Calculated properties

compound & space group & functional & remark & energy of mixing from Ca2Ni and Sr2Ni in the C2/m structure [meV/atom] \\
\hline
SrCa7Ni4 & P1 & vdW-DF-cx & doubtful: it includes the strain energy of another functional's geometry & 0.390 \\